First-principles data

Task: estimate the r2SCAN with spin–orbit coupling result for ordered AlSb₀.₅As₀.₅ (I4̄2d).
Answer: relaxation-time-normalized electrical conductivity of the undoped crystal parallel to the a axis at 900 K 0.0013 ×10¹⁸ per Ω m s and intrinsic electrical conductivity in the c direction divided by the relaxation time at 900 K 0.0012 ×10¹⁸ per Ω m s